Simulation summary

amorphous gallium zinc oxide (5:1 Ga:Zn) with one O replaced by N, relative to half a molecule each of N2 and O2, electron chemical potential at the CBM, O site originally bonded to Ga at 1.85, 1.85 and 1.89 Å | HSE06 (relaxed in HSE06) (remark: a learned potential made the glass; not checked against measurements, and a related check on crystals missed; one site in one model) | formation energy (charge +1): 5.42 eV | formation energy (charge 0): 4.75 eV | formation energy (charge -1): 2.91 eV
copper oxide Cu2O (Pn-3m), Zn_Cu, most favourable atomic arrangement for each defect charge | HSEsol (remark: the supercell may bias an open shell's anisotropy; not checked against measurements) | lowest principal value of the elastic dipole (positive if it expands the crystal) (charge 0): 1.5 eV | middle principal value of the elastic dipole (positive if it expands the crystal) (charge 0): 2.2 eV | highest principal value of the elastic dipole (positive if it expands the crystal) (charge 0): 3.0 eV
bare Cu(111), reaction HfCp(NMe2)3 → C11H22HfN3* + H* (by C-H scission; HfCp(NMe2)3 = (cyclopentadienyl)tris(dimethylamido)hafnium) at a full inhibitor layer of butanethiol (bound by BuSH → C4H9S* + ½ H2; 6.1 per nm²), less one molecule per cell,, 1.48 nm² cell, gas at 10 Pa | transition-state theory on rev-vdW-DF2//r²SCAN+rVV10 (remark: not checked against measurements; a product has no bond to the surface, and might desorb; a surface atom is drawn up, over an unknown barrier; an unconfirmed saddle; with estimated vibrations) | log10 of the reverse rate constant in s⁻¹ (250 °C): 12.1
PtCu3 (Pm-3m), r2SCAN structure | DFT-HSE06 | product ρλ of resistivity and mean free path (constant mean free path): 9.48 ×10⁻¹⁶ Ω m²